First-principles data

According to DFT-PBEsol, Ir on Rh's site at the 1/2⟨110⟩ 60° dislocation in Rh (space group Fm-3m) (Burgers vector 1/2⟨110⟩, line along ⟨110⟩, glide plane (111), one defect per 8.0 Å of line) (remark: the same calculation in r2SCAN missed its lab check in other metals) has a binding energy to the dislocation (positive if they attract) of 0.03 eV.